Simulation summary

With rMS-RPBEl, we obtain for Co2Al2Ge (P-3m1) an E_f of -0.41 eV per atom.